Cd3Nb (Pm-3m) / MACE-MPA-0 (machine-learned potential) / bulk modulus 103 GPa
cesium lithium molybdate (F-43m) / PBE / bulk modulus 32 GPa
KLiN2Zr (P-4m2) / PET-OMat-S (machine-learned potential) / bulk modulus 56 GPa
AlCu2Rh (P4/mmm) / SevenNet-l3i5 (machine-learned potential) / bulk modulus 156 GPa